{"compound": "Nb₇B₆C₃", "space_group": "Cmmm", "method": "r²SCAN", "states at the Fermi level [per eV per atom]": 0.18}
{"compound": "Ag₂HgSnTe₄", "space_group": "I4̄2m", "method": "r2SCAN+rVV10", "states at the Fermi level [per eV per atom]": 0.009}
{"compound": "Sc7Au2Te2", "space_group": "Imm2", "method": "r²SCAN", "states at the Fermi level [per eV per atom]": 0.79}
{"compound": "Y₄N₃", "space_group": "I4/mmm", "method": "r²SCAN", "states at the Fermi level [per eV per atom]": 0.29}
{"compound": "La₃Ni₄", "space_group": "Cmcm", "method": "r²SCAN", "states at the Fermi level [per eV per atom]": 0.70}
{"compound": "ZrNiBN", "space_group": "P4/nmm", "method": "r²SCAN", "states at the Fermi level [per eV per atom]": 0.35}
{"compound": "LaTe₃", "space_group": "Cmcm", "method": "r2SCAN+rVV10", "states at the Fermi level [per eV per atom]": 0.20}
{"compound": "Y₃Mg₃Cu₂Au", "space_group": "P6̄2m", "method": "r²SCAN", "states at the Fermi level [per eV per atom]": 0.80}
{"compound": "CrB-type TiB", "method": "r²SCAN", "states at the Fermi level [per eV per atom]": 0.46}
{"compound": "BaAu₄As₃", "space_group": "P4/mmm", "method": "r²SCAN", "states at the Fermi level [per eV per atom]": 0.27}
{"compound": "Pd₁₃In₃", "space_group": "Amm2", "method": "r²SCAN", "states at the Fermi level [per eV per atom]": 0.55}
{"compound": "CaPdBi", "space_group": "Pnma", "method": "r²SCAN", "states at the Fermi level [per eV per atom]": 0.49}
{"compound": "CoPt2", "space_group": "Cmcm", "method": "r²SCAN", "states at the Fermi level [per eV per atom]": 0.71}
{"compound": "Ti₇Co₆", "space_group": "R3̄m", "method": "r²SCAN", "states at the Fermi level [per eV per atom]": 0.79}
{"compound": "RbK₂Te₃", "space_group": "Cmcm", "method": "r2SCAN+rVV10", "states at the Fermi level [per eV per atom]": 0.28}
{"compound": "V₅As", "space_group": "Cmmm", "method": "r²SCAN", "states at the Fermi level [per eV per atom]": 0.55}